Task: estimate the PET-MAD-S 1.6+D3(BJ) (machine-learned potential) result for cinnabar-type HgSe (+2.25% biaxial strain in the (0001) plane, other dimensions held).
Answer: lowest optical phonon at the zone centre (negative if imaginary) 31.82 cm⁻¹

Task: estimate the GGA-PBE result for O1 V1 (I4/mmm, No. 139) (+5.4% shear strain between [110] and [001]).
Answer: mean distance to the nearest neighbour 2.136 Å, shortest distance from V to its first shell of neighbours 2.136 Å and longest distance from V to its first shell of neighbours 2.147 Å